We ran DD-PBE0 on HSE06 geometries on the calcium–hafnium complex (Ca_Al–Hf_Al) in w-AlN (charge -1, spin 1/2, about C1 symmetry, nucleus: Al with 4 N at 1.80 to 1.91 Å, 5.44 Å from the atom with the most spin) and found that its aluminum-27 nuclear quadrupole coupling eQV_zz/h is -6.24 MHz and its integrated spin magnetization in the atom's Voronoi volume is 0.007 electrons. When a rhenium-for-aluminum substitution (Re_Al) in sapphire (Al2O3) (charge +1, spin 3/2, about C3 symmetry, nucleus: Al with 6 O at 1.82 to 2.01 Å, 2.87 Å from the atom with the most spin, mean of 3 alike) is calculated with PBEsol on HSE06 geometries, the aluminum-27 nuclear quadrupole coupling eQV_zz/h is -2.61 MHz and the integrated spin magnetization in the atom's Voronoi volume is 0.006 electrons.